DFT results

With DFT-r2SCAN, we obtain for ordered Mg0.8Hg0.2S (space group #87) a net magnetic moment of 0.00 μB per atom. With r2SCAN+U, we obtain for Ca2FeMo3O12 (space group #88) a bulk modulus of 93 GPa. Calculations on La2RuIrB2 (space group #4) with DFT-r2SCAN yield a phonon-limited resistivity at 300 K along the best direction in r2SCAN of 93.10 μΩ cm, a ratio of the highest to the lowest resistivity by direction in r2SCAN of 2.33, a phonon-limited resistivity at 77 K by Ziman's formula in r2SCAN of 21.66 μΩ cm, a rise of the phonon-limited resistivity with temperature at 300 K in r2SCAN of 0.373 % per K, a Drude lifetime of the electrons at 300 K in r2SCAN of 7.6 fs and a plasma energy in r2SCAN of 2.35 eV. With AMSET (r2SCAN's bands fitted to HSE06's, with spin-orbit coupling), we obtain for Ti3Nb3SbTe13 (space group #160) (temperature: 600, bands: hse06, carriers: holes, doping: 21) a share of polar phonons in the pure crystal's scattering of holes at 600 K of 83 %, a rate at which polar phonons scatter holes in the pure crystal at 600 K of 22.9 per ps and a Seebeck coefficient with 10²¹ holes per cm³ at 600 K by AMSET of 138 μV/K.